Simulation summary

r2SCAN gives LaNiPdSi2 (I-4m2) a magnitude of e²qQ/h at the Ni site of 0.733 MHz, a max. NQR freq. (Ni) of 0.367 MHz, a Vzz(Pd) of 1.67 ×10²¹ V/m², a ηQ(Pd) of 0.00, a magnitude of e²qQ/h at the Pd site of 26.7 MHz and a max. NQR freq. (Pd) of 8.00 MHz.